ordered Sn0.5Si0.5P (space group I-42d) by AM05 => density of states within about 0.2 eV of the Fermi level 0.143 states/eV per atom
Cu5AgNi2 (space group C2/m), biaxial ε_∥ = +1%, (010) plane by DFT-HSE06 => density of states within about 0.2 eV of the Fermi level 0.249 states/eV per atom, spin polarisation near the Fermi level -13.70 %, largest spin moment on one atom 0.881 μB